Simulation summary

H interstitial near the m-ZrO$_{2}$(001)/a-SiO$_{2}$ interface, 6.8 Å inside a-SiO$_{2}$ from interface 2, coordinated by 1 O (q = +1) or 1 Si (q = -1) | r²SCAN (remark: one site in one model; a metastable level in HSE06; the same calculation in HSE06 missed its lab check) | E$_{t}$ − E$_{V}$ (0/-1, m-ZrO$_{2}$): 2.95 eV